{"formula": "HfTiSi2", "sg": "Cmmm", "case": "at 20 GPa", "xc": "RPBE", "calculated band gap [eV]": 0.00}